Simulation summary

When an O vacancy near the interface of SiO2 on Si(110) (5.5 Å into the amorphous SiO2 from interface 2, at a site bonded to 2 Si) is calculated with HSE (remark: one site in one model), the net spin moment, q = +2 is 0.00 Bohr magnetons and the smallest Si-Si interatomic distance across the vacant site (charge state +2) is 5.02 Å. When P≡O3 in place of •Si≡O3 near the {0001} 4H-SiC–SiO2 interface (4.6 Å into the amorphous SiO2 from interface 1, the Si face, (0001), of 4H-SiC against SiO2) is calculated with HSE (remark: one site in one model), the net spin moment, q = +1 is 1 Bohr magnetons, the nearest-neighbor distance of the P atom, to O, charge state +1 is 1.525 Å, the partial charge of the phosphorus atom from intrinsic atomic orbitals, charge state +1 is 1.80 e and the largest local magnetic moment by Hirshfeld analysis, on P, charge state +1 is 0.61 Bohr magnetons. We ran HSE on N substituting for O together with added F near the amorphous SiO2/amorphous InGaZnO4 interface (structural model 2) (6.4 Å into the amorphous InGaZnO4 from interface 1) (remark: one site in one model; its depth differs with its charge) and found that its net spin moment, q = -2 is 0.00 Bohr magnetons. When vacant O site near the boundary between non-crystalline Al2O3 and non-crystalline In3GaZn2O8 (1.1 Å into the amorphous In3GaZn2O8 from interface 1, at a site bonded to 1 Ga + 1 In + 1 Zn) is calculated with HSE (remark: one site in one model), the net spin moment, q = 0 is 0.00 Bohr magnetons and the closest Ga···In approach across the vacancy at charge state 0 is 2.71 Å. When a Si dangling bond (backed by two Ge and one O) with added S near the interface of HfO2/SiO2 on Si0.75Ge0.25(001) strained to Si (0.4 Å into the Si0.75Ge0.25 from interface 4, the lower (001) face of Si0.75Ge0.25 against SiO2) is calculated with HSE (remark: one site in one model), the net spin moment, q = 0 is 1 Bohr magnetons, the nearest-neighbor distance of the S atom, to Si, charge state 0 is 1.991 Å, the partial charge of the sulfur atom from intrinsic atomic orbitals, charge state 0 is -0.56 e and the largest local magnetic moment by Hirshfeld analysis, on S, charge state 0 is 0.12 Bohr magnetons. When a Ge vacancy near the interface of SiO2 on Si0.75Ge0.25(001) strained to Si (7.7 Å into the Si0.75Ge0.25 from interface 1, at a site bonded to 1 Ge + 3 Si) is calculated with HSE (remark: one site in one model), the net spin moment, q = -1 is 1 Bohr magnetons, the smallest Si-Si interatomic distance across the vacant site (charge state -1) is 2.73 Å and the largest local magnetic moment by Hirshfeld analysis, on Si, charge state -1 is 0.42 Bohr magnetons. When an O vacancy with 2 Al in place of Hf and Zr beside it near the interface of orthorhombic Hf0.5Zr0.5O2(100) on amorphous SiO2 (0.3 Å into the orthorhombic Hf0.5Zr0.5O2 from interface 1) is calculated with HSE (remark: one site in one model), the net spin moment, q = -2 is 0.00 Bohr magnetons. We ran HSE on Se substitutional at the S site of freestanding single-layer 2H-WS2 (remark: such sites, shapes and spins missed their lab check) and found that its net magnetic moment from spin at q = 0 is 0.0 Bohr magnetons, its nearest-neighbor Se–W distance in charge state 0 is 2.52 Å and its net Bader charge of Se in the 0 charge state is -0.52 e. We ran HSE on Ru_Mo–V_S complex in free-standing monolayer 2H-MoS2 (remark: such sites, shapes and spins missed their lab check) and found that its net magnetic moment from spin at q = +1 is 1 Bohr magnetons, its nearest-neighbor Ru–S distance in charge state +1 is 2.32 Å, its net Bader charge of Ru in the +1 charge state is 0.41 e, its nearest-neighbor Ru–S distance in charge state 0 is 2.31 Å, its net Bader charge of Ru in the 0 charge state is 0.42 e and its net magnetic moment from spin at q = -1 is 1 Bohr magnetons. When an O vacancy with 2 Al occupying the place of 2 neighboring Hf in the interfacial region of amorphous HfO2 on amorphous In2O3 (0.0 Å into the amorphous HfO2 from interface 1) is calculated with HSE (remark: one site in one model; the defect moves or rebonds away from this site), the net spin moment, q = 0 is 0.00 Bohr magnetons. We ran HSE on an O vacancy next to 2 substitutional N on 2 neighboring O sites, near the interface of amorphous HfO2 on amorphous In3GaZn2O8 (0.1 Å into the amorphous HfO2 from interface 1) (remark: one site in one model; the defect moves or rebonds away from this site) and found that its net spin moment, q = +1 is 1 Bohr magnetons and its largest local magnetic moment by Hirshfeld analysis, on N, charge state +1 is 0.67 Bohr magnetons. When a Si dangling bond (backed by two Si and one O) near the interface of Al2O3/SiO2 on Si(001) (0.5 Å into the Si from interface 4, the lower (001) face of Si against SiO2) is calculated with HSE (remark: one site in one model), the net spin moment, q = -1 is 0.00 Bohr magnetons, the nearest-neighbor distance of the Si atom, to O, charge state -1 is 1.706 Å and the partial charge of the silicon atom from intrinsic atomic orbitals, charge state -1 is 0.22 e.